DFT results

Re₂S₃Se in P1̄
functional: r²SCAN+D3(BJ)
calculated band gap: 1.13 eV

AgPt₂Zr in I4/mmm, substitutional Cu on the Pt site (Cu_Pt), 1 in every 16 substituted
functional: r²SCAN+SOC
remark: doubtful: it includes the strain energy of another functional's geometry
substitution energy: 1.42 eV